DFT results

bare W(110) versus amorphous Si3N4 with 4.3 NH2 and 4.3 NH per nm², initial uptake of MoF6 after the inhibitor acetic acid (100 Pa; a full layer wherever it stays), precursor at 10 Pa by transition-state theory on r2SCAN+rVV10 (no better than guessing on published processes) (remark: this method missed its lab check on sticking probabilities; first steps on ideal surfaces, not a film's selectivity; one patch of a glass that a learned potential made; the limits are for a further step that takes 1 s or no time; the slab has a lower form; this approach missed its lab check on selectivity; uptake on W(110) may be too low) => log10 uptake-rate ratio, W(110) over Si3N4, at 250 °C (lower bound) -16.0, log10 uptake-rate ratio, W(110) over Si3N4, at 400 °C (lower bound) -12.2, upper limit of log10(R_W(110)/R_Si3N4) for uptake at 250 °C 7.4, upper limit of log10(R_W(110)/R_Si3N4) for uptake at 400 °C 7.6